First-principles data

C_i near the nitrided SiO$_2$/4H-SiC(11$\bar{2}$0) interface, interface 2, 0.1 Å into a-SiO$_2$, bonds to 1 H + 1 N + 1 Si (q = +2) and to 1 O + 2 Si (q = -2) by HISS (remark: one site in one model; shallow levels aren't counted; the defect moves or rebonds away from this site) => favored charge state with the Fermi energy at the 4H-SiC VBM 2 e, q at E$_F$ = E$_{CBM}$ (4H-SiC) 0.00 e